Formula & Symmetry & Case & Functional & Remark & Total magnetic moment in charge state +2 [μB] \\
\hline
fluorite CaF2 & - & complex of substitutional La on the Ca site and substitutional O on the F site & HSE06 & the host may rearrange around La_Ca–O_F(+2) & 0 \\
HfO2 & Pca21 & Sr on Hf's site next to Zr on Hf's site & HSE06 & the host may rearrange around Sr_Hf–Zr_Hf(+2) & 2 \\